Computed values

## C4CrTi4 in I4/m
HSE06 results
total magnetic moment per atom: 0.34 μB per atom

## CaMgO2 in R-3m
PBEsol results
total (electronic + ionic) dielectric constant: 13.7

## Br3ClH3I2Li3 in Cm
PBEsol results
lowest zone-centre optic mode frequency (negative when imaginary): 26.54 1/cm
mean electronic dielectric constant ε∞: 3.237
orientationally averaged refractive index in the long-wavelength limit: 1.799

## BaLaZn2In2 in P-3m1
r2SCAN-L results
volume per atom: 28.8 Å³/atom

## F6TlZn in P-1, fixed HgTlF6 cell
r2SCAN+D3(BJ) results
mean density of states in a window of roughly ±0.2 eV centred on EF: 0.561 states/eV per atom

## GaO6V3 in R3
PBEsol results
mean density of states in a window of roughly ±0.2 eV centred on EF: 0.714 states/eV per atom
degree of spin polarisation around EF: 98.03 %
Voigt–Reuss–Hill shear modulus: 53.13 GPa
VRH-averaged elastic modulus E: 148.1 GPa
C11: 293.2 GPa
C12: 221.3 GPa

## In2NZr6 in Fm-3m
PBEsol results
volume per atom: 19.7 Å³/atom

## N4S5 in P21
r2SCAN+D3(BJ) results
volumetric mass density: 2.045 g/cm^3
mean nearest-neighbour distance: 1.568 Å
unit cell dimension a: 5.745 Å
b-axis lattice constant: 10.45 Å
c-axis length: 6.015 Å
conventional-cell β: 103.3 deg

## Al2In3P2Sb3 in R3m, +1.5% isotropic strain within the (0001) plane
PBEsol0 results
computed direct band gap: 0.984 eV
total energy per atom referenced to zero strain: 5.037 meV per atom
mean in-plane stress (negative in compression): 1.876 GPa

## LaPt2Al2 in P4/mmm
r²SCAN results
mean density of states in a window of roughly ±0.2 eV centred on EF: 0.588 states/eV per atom
intraband plasma frequency ωp (isotropic average): 5.883 eV
Drude plasma frequency for light polarized in the basal plane: 6.749 eV
free-carrier plasma energy in the c direction: 3.569 eV
direction-averaged ρλ: 9.941 10⁻¹⁶ Ω m²
resistivity–mean free path product in the basal plane: 7.736 10⁻¹⁶ Ω m²

## AlCo2Fe in Fm-3m, -2.4% axial strain in the [001] direction
r²SCAN results
remark: without LO-TO splitting
highest phonon wavenumber at q = 0 (without LO–TO splitting): 373 1/cm

## Nb2O5 in Fdd2
r²SCAN results
remark: doubtful: it relaxed to a cell whose proportions differ from the given one's by over 8%
lowest zone-centre optic mode frequency (negative when imaginary): -28.75 1/cm
mean electronic dielectric constant ε∞: 2.760
orientationally averaged refractive index in the long-wavelength limit: 1.661
measured: Nb2O5 (B, C2/c): refractive index 2.64 (at 632.8 nm)